{"compound": "Ca1 Mn1 O6 Sr1 Ti1", "space_group": "P2_1", "method": "r2SCAN+U", "bulk over shear modulus": 1.84, "longitudinal sound speed [km/s]": 8.21, "transverse sound speed [km/s]": 4.61, "mean sound speed [km/s]": 5.13, "Debye temperature [K]": 684, "minimum lattice thermal conductivity [W/(m K)]": 1.9}
{"compound": "B2 Co1 Fe2", "space_group": "P4/mbm", "method": "r2SCAN meta-GGA", "remark": "metallic, and in good metals electrons carry most of the heat", "bulk over shear modulus": 1.55, "longitudinal sound speed [km/s]": 7.84, "transverse sound speed [km/s]": 4.62, "mean sound speed [km/s]": 5.12, "Debye temperature [K]": 741, "minimum lattice thermal conductivity [W/(m K)]": 2.3}
{"compound": "Nb8 W1", "space_group": "I4/mmm", "method": "r2SCAN meta-GGA", "remark": "metallic, and in good metals electrons carry most of the heat", "bulk over shear modulus": 7.03, "longitudinal sound speed [km/s]": 4.78, "transverse sound speed [km/s]": 1.65, "mean sound speed [km/s]": 1.88, "Debye temperature [K]": 215, "minimum lattice thermal conductivity [W/(m K)]": 0.66}
{"compound": "Hf1 Ir2 La1 Ta1", "space_group": "I-4m2", "method": "r2SCAN meta-GGA", "remark": "metallic, and in good metals electrons carry most of the heat", "bulk over shear modulus": 3.12, "longitudinal sound speed [km/s]": 4.01, "transverse sound speed [km/s]": 1.90, "mean sound speed [km/s]": 2.14, "Debye temperature [K]": 228, "minimum lattice thermal conductivity [W/(m K)]": 0.56}
{"compound": "Hg2 Y1", "space_group": "P6/mmm", "method": "r2SCAN meta-GGA", "remark": "metallic, and in good metals electrons carry most of the heat", "bulk over shear modulus": 2.14, "longitudinal sound speed [km/s]": 3.24, "transverse sound speed [km/s]": 1.74, "mean sound speed [km/s]": 1.94, "Debye temperature [K]": 201, "minimum lattice thermal conductivity [W/(m K)]": 0.45}
{"compound": "Eu1 O2 Rb1", "space_group": "R-3m", "method": "r2SCAN meta-GGA", "bulk over shear modulus": 1.82, "longitudinal sound speed [km/s]": 4.66, "transverse sound speed [km/s]": 2.62, "mean sound speed [km/s]": 2.92, "Debye temperature [K]": 332, "minimum lattice thermal conductivity [W/(m K)]": 0.80}
{"compound": "Ca2 Co3 O8", "space_group": "P-1", "method": "r2SCAN+U", "bulk over shear modulus": 2.44, "longitudinal sound speed [km/s]": 7.18, "transverse sound speed [km/s]": 3.70, "mean sound speed [km/s]": 4.14, "Debye temperature [K]": 553, "minimum lattice thermal conductivity [W/(m K)]": 1.6}
{"compound": "Ba3 Fe2 O7", "space_group": "I4/mmm", "method": "r2SCAN+U", "remark": "metallic, and in good metals electrons carry most of the heat", "bulk over shear modulus": 1.98, "longitudinal sound speed [km/s]": 5.52, "transverse sound speed [km/s]": 3.03, "mean sound speed [km/s]": 3.38, "Debye temperature [K]": 418, "minimum lattice thermal conductivity [W/(m K)]": 1.1}
{"compound": "Al7 Ga5", "space_group": "C2/m", "method": "r2SCAN meta-GGA", "remark": "metallic, and in good metals electrons carry most of the heat", "bulk over shear modulus": 4.11, "longitudinal sound speed [km/s]": 4.73, "transverse sound speed [km/s]": 2.03, "mean sound speed [km/s]": 2.29, "Debye temperature [K]": 268, "minimum lattice thermal conductivity [W/(m K)]": 0.75}
{"compound": "Ga2 La1 Mg1 Zn2", "space_group": "P-3m1", "method": "r2SCAN meta-GGA", "remark": "metallic, and in good metals electrons carry most of the heat", "bulk over shear modulus": 1.53, "longitudinal sound speed [km/s]": 4.67, "transverse sound speed [km/s]": 2.76, "mean sound speed [km/s]": 3.06, "Debye temperature [K]": 336, "minimum lattice thermal conductivity [W/(m K)]": 0.77}
{"compound": "BaSr2Au6", "space_group": "P6/mmm", "method": "r2SCAN meta-GGA", "remark": "metallic, and in good metals electrons carry most of the heat", "bulk over shear modulus": 3.09, "longitudinal sound speed [km/s]": 2.75, "transverse sound speed [km/s]": 1.31, "mean sound speed [km/s]": 1.47, "Debye temperature [K]": 147, "minimum lattice thermal conductivity [W/(m K)]": 0.34}
{"compound": "Sr6Y2Al4O15", "space_group": "C2", "method": "r2SCAN meta-GGA", "bulk over shear modulus": 1.75, "longitudinal sound speed [km/s]": 6.35, "transverse sound speed [km/s]": 3.62, "mean sound speed [km/s]": 4.02, "Debye temperature [K]": 492, "minimum lattice thermal conductivity [W/(m K)]": 1.3}
{"compound": "La6Mg5Sb", "space_group": "Cmmm", "method": "r2SCAN meta-GGA", "remark": "metallic, and in good metals electrons carry most of the heat", "bulk over shear modulus": 1.87, "longitudinal sound speed [km/s]": 3.70, "transverse sound speed [km/s]": 2.07, "mean sound speed [km/s]": 2.30, "Debye temperature [K]": 218, "minimum lattice thermal conductivity [W/(m K)]": 0.44}
{"compound": "S4 Te1 Zr1", "space_group": "P2/m", "method": "r2SCAN+rVV10", "bulk over shear modulus": 1.51, "longitudinal sound speed [km/s]": 4.03, "transverse sound speed [km/s]": 2.39, "mean sound speed [km/s]": 2.64, "Debye temperature [K]": 273, "minimum lattice thermal conductivity [W/(m K)]": 0.59}
{"compound": "Al3 Au1 Hf3 Pd2", "space_group": "P-62m", "method": "r2SCAN meta-GGA", "remark": "metallic, and in good metals electrons carry most of the heat", "bulk over shear modulus": 2.81, "longitudinal sound speed [km/s]": 4.57, "transverse sound speed [km/s]": 2.25, "mean sound speed [km/s]": 2.52, "Debye temperature [K]": 288, "minimum lattice thermal conductivity [W/(m K)]": 0.74}
{"compound": "Ag4AlSn", "space_group": "P4/mmm", "method": "r2SCAN meta-GGA", "remark": "metallic, and in good metals electrons carry most of the heat", "bulk over shear modulus": 5.57, "longitudinal sound speed [km/s]": 3.55, "transverse sound speed [km/s]": 1.35, "mean sound speed [km/s]": 1.53, "Debye temperature [K]": 173, "minimum lattice thermal conductivity [W/(m K)]": 0.50}